| formula | symmetry | functional | result |
|---|---|---|---|
| Rh4ZnTlGa2 | I4/mmm | DFT-r2SCAN | density 11.77 g/cm³; cohesive energy 4.37 eV/atom; states at Fermi level 0.332 per eV per atom |
| rhombohedral C9F2KSc4Zr6 | R-3m, No. 166 | r2SCAN+rVV10 | density 5.17 g/cm³; energy above competing phases 49 meV/atom; cohesive energy 6.95 eV/atom; states at Fermi level 0.18 per eV per atom |
| monoclinic As8P6Pt4Rh3 | P21/c, No. 14 | DFT-r2SCAN | density 8.85 g/cm³; energy above competing phases 48 meV/atom; cohesive energy 4.53 eV/atom; states at Fermi level 0.18 per eV per atom |
| triclinic AsO10Ta3 | P1, No. 1 | DFT-r2SCAN | density 8.24 g/cm³; energy above competing phases 88 meV/atom; cohesive energy 6.52 eV/atom |
| rhombohedral Lu2N3Ti2 | R-3m, No. 166 | DFT-r2SCAN | density 8.97 g/cm³; energy above competing phases 127 meV/atom; cohesive energy 6.31 eV/atom; states at Fermi level 0.35 per eV per atom |
| rhombohedral GaIr3Sr2 | R-3m, No. 166 | DFT-r2SCAN | density 11.89 g/cm³; energy above competing phases 89 meV/atom; cohesive energy 5.04 eV/atom; states at Fermi level 0.58 per eV per atom |
| monoclinic CaCd3InLiO6 | C2, No. 5 | DFT-r2SCAN | density 6.60 g/cm³; energy above competing phases 22 meV/atom; cohesive energy 3.98 eV/atom |
| SnGe3(SeO3)8 | P21/c | r2SCAN+rVV10 | density 4.64 g/cm³; energy above competing phases 1 meV/atom; cohesive energy 4.11 eV/atom |